Within PBEsol, ZrTiTa4Mo6 [C2/m] is found to have an energy of formation of -0.11 eV/atom.
Within PBEsol, HfZr5N2 [C2] is found to have an energy of formation of -1.03 eV/atom.
Within BEEF-vdW, TiTaCSe2 [P3m1] is found to have an energy of formation of -0.86 eV/atom.
Within LDA, Cu2Au [Immm] (remark: doubtful: it includes the strain energy of another functional's geometry) is found to have an energy of formation of -0.02 eV/atom.
Within optB86b-vdW, BeMg3S2Te2 [R3m] (remark: doubtful: it includes the strain energy of another functional's geometry) is found to have an energy of formation of -1.06 eV/atom.
Within PBEsol, ScWO4 [Cmmm] is found to have an energy of formation of -2.71 eV/atom.
Within PET-OMat-S (machine-learned potential), Y2PdAg [P4/mmm] is found to have an energy of formation of -0.61 eV/atom.
Within LDA, Ti3Ir2CuGaAl2 [Amm2] (remark: doubtful: it includes the strain energy of another functional's geometry) is found to have an energy of formation of -0.70 eV/atom.
Within HSE06, InGa4As2Sb3 [R3m] is found to have an energy of formation of -0.30 eV/atom.
RuCu2Al2 [P3m1] was studied in r2SCAN, where its energy of formation equals -0.19 eV/atom.
Li3H3P2 [Pm] was studied in r2SCAN+D4 (remark: doubtful), where its energy of formation equals -0.40 eV/atom.
Within PBEsol, Mo4GeSn3 [P-6m2] is found to have an energy of formation of 0.21 eV/atom.
Within r2SCAN+rVV10, TlSnGaF6 [P3] is found to have an energy of formation of -2.55 eV/atom.
TiIrRhSn [I-4m2] was studied in RPA@r2SCAN, where its energy of formation equals -0.75 eV/atom.
Within r2SCAN+rVV10, PtGe2 [Pnnm] (remark: doubtful: it includes the strain energy of another functional's geometry) is found to have an energy of formation of -0.34 eV/atom.
Sr2CoCu [R3m] was studied in MACE-MPA-0 (machine-learned potential), where its energy of formation equals 0.12 eV/atom.